Simulation summary

We ran PBEsol (partly with r2SCAN force constants) + T-matrix on a barium-for-silicon substitution (BaSi) in 3C-SiC (net charge: +2, number of unpaired electrons: 4) (remark: not checked against measurements; the defect's scattering is probably a little low; a charged defect's resonance can depend on the cell's size; leaves out scattering by the defect's spin or reorientation) and found that its lowest resonance frequency of phonon scattering from scattering phase shifts, sharp and broad resonances alike is 2.9 THz.